Computed values

## La3YSe4 (space group Pm-3m, cubic)
vdW-DF results
ΔHf: -1.9 eV per atom

## In3GaAlP2As3 (space group Cm)
r2SCAN meta-GGA results
ΔHf: -0.4 eV per atom